| crystal | space group | method | result |
|---|---|---|---|
| dicalcium magnesium disilicate | P21/c, monoclinic | r2SCAN | electron density-of-states effective mass 0.47 m₀; effective density of states for electrons at T = 300 K 8.2e+18 cm^-3; CB1–CB2 separation 1.55 eV; effective mass of holes 6.3 m₀; DOS effective mass m*_DOS (holes) 5.5 m₀; effective density of states in the valence band at 300 K 3.2e+20 cm^-3 |
| BK2NaO3 | C2, monoclinic | r2SCAN | electron density-of-states effective mass 0.55 m₀; effective density of states for electrons at T = 300 K 1e+19 cm^-3; CB1–CB2 separation 2.39 eV; effective mass of holes 22 m₀; DOS effective mass m*_DOS (holes) 24 m₀; effective density of states in the valence band at 300 K 2.9e+21 cm^-3 |
| sulvanite-type copper tantalum sulfide | - | r2SCAN | electron density-of-states effective mass 2.9 m₀; effective density of states for electrons at T = 300 K 1.3e+20 cm^-3; CB1–CB2 separation 0.46 eV; effective mass of holes 0.99 m₀; DOS effective mass m*_DOS (holes) 2.3 m₀; effective density of states in the valence band at 300 K 8.7e+19 cm^-3 |
| Ag2S3Zr | C2/m, monoclinic | r2SCAN | electron density-of-states effective mass 2.1 m₀; effective density of states for electrons at T = 300 K 7.6e+19 cm^-3; CB1–CB2 separation 0.24 eV; effective mass of holes 1.8 m₀; DOS effective mass m*_DOS (holes) 4.0 m₀; effective density of states in the valence band at 300 K 2e+20 cm^-3 |
| Cl4CsInTl2 | P2/m, monoclinic | r2SCAN+rVV10 | electron density-of-states effective mass 0.85 m₀; effective density of states for electrons at T = 300 K 2e+19 cm^-3; CB1–CB2 separation 0.40 eV; effective mass of holes 0.51 m₀; DOS effective mass m*_DOS (holes) 0.62 m₀; effective density of states in the valence band at 300 K 1.2e+19 cm^-3 |
| NpTe6Tl3U2 | C2/m, monoclinic | r2SCAN+rVV10 | electron density-of-states effective mass 1.9 m₀; effective density of states for electrons at T = 300 K 6.6e+19 cm^-3; energy difference from the first conduction band to the next with the same spin 0.11 eV; effective mass of holes 0.71 m₀; DOS effective mass m*_DOS (holes) 2.5 m₀; effective density of states in the valence band at 300 K 9.8e+19 cm^-3 |
| CaO6V2Y | P21, monoclinic | r2SCAN+U | electron density-of-states effective mass 10 m₀; effective density of states for electrons at T = 300 K 8.5e+20 cm^-3; energy difference from the first conduction band to the next with the same spin 0.04 eV; effective mass of holes 6.3 m₀; DOS effective mass m*_DOS (holes) 11 m₀; effective density of states in the valence band at 300 K 9e+20 cm^-3 |
| Cl8LiNaY2 | Cmmm, orthorhombic | r2SCAN+rVV10 | electron density-of-states effective mass 2.8 m₀; effective density of states for electrons at T = 300 K 1.2e+20 cm^-3; CB1–CB2 separation 0.72 eV; effective mass of holes 2.3 m₀; DOS effective mass m*_DOS (holes) 2.1 m₀; effective density of states in the valence band at 300 K 7.9e+19 cm^-3 |
| Y2ZnPtO6 | P21/c | r2SCAN | electron density-of-states effective mass 3.2 m₀; effective density of states for electrons at T = 300 K 1.4e+20 cm^-3; CB1–CB2 separation 0.00 eV; effective mass of holes 1.9 m₀; DOS effective mass m*_DOS (holes) 2.4 m₀; effective density of states in the valence band at 300 K 9.5e+19 cm^-3 |
| B2BaS4 | R-3c, rhombohedral | r2SCAN+rVV10 | electron density-of-states effective mass 3.3 m₀; effective density of states for electrons at T = 300 K 1.5e+20 cm^-3; CB1–CB2 separation 0.00 eV; effective mass of holes 1.7 m₀; DOS effective mass m*_DOS (holes) 5.2 m₀; effective density of states in the valence band at 300 K 3e+20 cm^-3 |
| Ca3BiAs | Pmmn | r2SCAN+rVV10 | electron density-of-states effective mass 0.61 m₀; effective density of states for electrons at T = 300 K 1.2e+19 cm^-3; CB1–CB2 separation 0.00 eV; effective mass of holes 0.54 m₀; DOS effective mass m*_DOS (holes) 0.91 m₀; effective density of states in the valence band at 300 K 2.2e+19 cm^-3 |
| K3O8TaTi2 | P-3m1, trigonal | r2SCAN | electron density-of-states effective mass 2.1 m₀; effective density of states for electrons at T = 300 K 7.9e+19 cm^-3; CB1–CB2 separation 0.00 eV; effective mass of holes 2.4 m₀; DOS effective mass m*_DOS (holes) 6.6 m₀; effective density of states in the valence band at 300 K 4.3e+20 cm^-3 |